OH-terminated m-HfO2(-111) (terminal OH: 2.3 nm⁻², bridging OH: 2.3 nm⁻²), I atom (bonded to Si, and to Hf of the surface) of intact adsorbed SiI4, coverage 0.76 per nm² | HSE06 ΔSCF on r2SCAN+rVV10 geometries (remark: not checked against measurements; partly dissociated, with a bond stretched by over 18%; at best metastable, as a reacted form is lower) | I 3d5/2 BE shift (reference: I attached to Si in SiI4 vapor) -1.69 eV
RuAl (ruthenium monoaluminide) [No. 221], pair of nitrogen interstitials, CsCl type structure, 108-site supercell | RPBE on rescaled r2SCAN geometries (remark: not checked against measurements) | maximum binding energy among the configurations examined (attraction positive) -0.047 eV
aqueous cleavage of the Si-P bond of SiH2(OH)-PH2 (a cluster model of phosphorus-doped silicon) by water (helped by NH3), 3 further explicit waters, etchant at 1 mol/L, associative path | DLPNO-CCSD(T)/CBS//B3LYP-D4 plus ωB97M-V/SMD solvation (remark: this method missed its lab check; the change with temperature is unreliable) | log10 k (Eyring, per bond, k in s⁻¹, 80 °C, 1 M etchant) 2.4
alpha-quartz SiO2 [P3221], S on O's site next to Sn on Si's site, charge +3, spin 1/2, about C1 symmetry, nucleus: Si with 4 O at 1.57 to 1.75 Å, 2.95 Å from the atom with the most spin | r2SCAN on HSE06 geometries | spin density integrated over the atom's Voronoi cell 0.002 electrons